Calculated properties

compound	space group	case	theory	result
In₄Al₃P₂As₅	Cm, No. 8	Sn(As) (site 1 of 5), 1/15 substitution	PBEsol	substitution energy E_sub 1.8 eV
TaNbMoP3	Amm2	neutral Mo-on-Ta antisite, 30-atom cell, from the pure elements	PBEsol	formation enthalpy 0.6 eV
In₃Te	Pnma, No. 62	(001) surface plane, 9.7 Å thick film	WC	work function Φ 3.9 eV
Zr₃TaTe₈	R-3m, No. 166	neutral V(Te) (next to 3 Zr), 24-site supercell	MS-PBEl	mean density of states in a window of roughly ±0.4 eV centred on EF 0.538 states/eV per atom